Calculated properties

DFT-LDA run on cubic tantalum carbide, -1.5% [111] uniaxial strain (remark: doubtful: it includes the strain energy of another functional's geometry) finished: energy relative to the unstrained structure = 0.186 meV per atom
EAM (force field) run on TaWMo in Fmm2, +0.8% biaxial strain in the (001) plane finished: energy relative to the unstrained structure = 2.744 meV per atom, ⟨σ_∥⟩ (tension positive) = 3.301 GPa
rigid-ion Morse (force field) run on O9 Sn2 Sr3 Zr1 in Cmmm, under biaxial strain of +1% in the (010) plane finished: energy relative to the unstrained structure = 2.660 meV per atom, ⟨σ_∥⟩ (tension positive) = 3.045 GPa
DFT-LDA run on famatinite (Cu3SbS4), under biaxial strain of +1.5% in the (001) plane finished: energy relative to the unstrained structure = 2.295 meV per atom, ⟨σ_∥⟩ (tension positive) = 1.266 GPa
PET-OMAD-S (machine-learned potential) run on TiSi (titanium monosilicide) in Cmmm, under biaxial strain of +3% in the (001) plane finished: energy relative to the unstrained structure = 16.11 meV per atom, ⟨σ_∥⟩ (tension positive) = 5.646 GPa
DFT-LDA run on BN (boron nitride) in Fmm2, -2% [010] uniaxial strain finished: energy relative to the unstrained structure = 0.621 meV per atom, σ (uniaxial, tension positive) = -0.703 GPa, hole effective mass m_h* harmonically averaged over directions = 0.891 mₑ
PET-MAD-S 1.6 (machine-learned potential) run on ordered Ge0.25Si0.75O2 in C2/m, under biaxial strain of -3% in the (100) plane finished: energy relative to the unstrained structure = 25.55 meV per atom, ⟨σ_∥⟩ (tension positive) = -16.90 GPa
DFT (PBEsol) run on ordered Sn0.5Ge0.5Bi2Te4, freestanding sheet, uniaxially strained in-plane by +2%, normal to a shortest lattice vector finished: energy relative to the unstrained structure = 2.021 meV per atom, uniaxial membrane stress (negative in compression) = 1.477 N/m
DFT-LDA run on Al1 La2 O6 Sc1 in C2/m, under biaxial strain of -1.5% in the (100) plane finished: energy relative to the unstrained structure = 6.710 meV per atom, ⟨σ_∥⟩ (tension positive) = -6.132 GPa
SevenNet-l3i5 (machine-learned potential) run on Fe3 Pb1 Sn1 in R-3m, shear strain of +3.6% between the [0001] and [1-100] directions finished: energy relative to the unstrained structure = 1.613 meV per atom, shear component of the stress tensor = 0.844 GPa
PET-OMAD-S (machine-learned potential) run on elpasolite cesium silver antimony chloride, -2% [001] uniaxial strain finished: energy relative to the unstrained structure = 1.411 meV per atom, σ (uniaxial, tension positive) = -0.796 GPa
PBEsol+D3 run on rock-salt cesium fluoride in Fm-3m, under biaxial strain of +3% in the (001) plane finished: energy relative to the unstrained structure = 7.792 meV per atom, ⟨σ_∥⟩ (tension positive) = 1.485 GPa